compound, symmetry, theory, remark, result
Mg6SeSTe4, No. 8, GGA-PBEsol, doubtful: it relaxed to a cell whose proportions differ from the given one's by over 8%, "hole eff. mass (directional harmonic avg.) 0.714 m_0; E_mix (ref. Mg3STe2 and Mg3SeTe2, both Imm2) 0.378 meV per atom"
MgCd4S3Te2, I-4m2, WC, doubtful, hole eff. mass (directional harmonic avg.) 0.277 m_0